DFT results

r²SCAN+rVV10 gives BaLaCuS3 (Pnma, #62) a Vzz at the Ba nucleus of 7.40 ×10²¹ V/m², an asymmetry parameter η of the Ba EFG tensor of 0.18, a Ba quadrupolar coupling magnitude of 42.2 MHz, a position of the highest-frequency peak in the barium NQR spectrum of 21.2 MHz, a Vzz at the La nucleus of -4.20 ×10²¹ V/m² and an asymmetry parameter η of the La EFG tensor of 1.